First-principles data

AlGaB2N4 (Amm2), +1% uniaxial strain along [001] by PBEsol -> mean electron mass 0.48 m_e
Bi3SbTe6, nanosheet, -3% biaxial strain in its plane by PBEsol -> mean electron mass 0.10 m_e
Na2WO4 (Fd-3m) by PBEsol -> mean electron mass 0.52 m_e
10H-SiC (P3m1), at 5 GPa by GFN1-xTB (tight binding) -> mean electron mass 0.60 m_e; vs lab value: SiC (alpha, wurtzite, P63mc) at ambient pressure: electron mass = 0.6 m_e (300 K)
BaSrTiPbO6 (F-43m) by PBEsol -> mean electron mass 0.37 m_e
Ca2SnGeF8 (P4mm) by rVV10 -> mean electron mass 0.72 m_e
SiO2 (P6_222), -2% biaxial strain in the (11-20) plane by PBE -> mean electron mass 0.52 m_e; vs lab value: SiO2 (amorphous): electron mass = 0.5 m_e (film, tunnelling effective mass, thermally grown thin oxide, Fowler-Nordheim tunnelling)
lonsdaleite (C) (P63/mmc), at 2 GPa by PBEsol -> mean electron mass 0.37 m_e; vs lab value: C (diamond, Fd-3m) at ambient pressure: electron mass = 0.386 m_e (single crystal, conductivity, time-resolved cyclotron resonance)
WMo3S3Se5 (P3m1) by GFN1-xTB (tight binding) (remark: doubtful: it relaxed to a cell whose proportions differ from the given one's by over 8%) -> mean electron mass 0.92 m_e
Na6AsPO8 (P23) by mBJ -> mean electron mass 0.74 m_e
ZnSnO3 (R32), at 7.5 GPa by PBEsol -> mean electron mass 0.20 m_e
Mg3N2O8 (P2_1/c) by PBE -> mean electron mass 0.51 m_e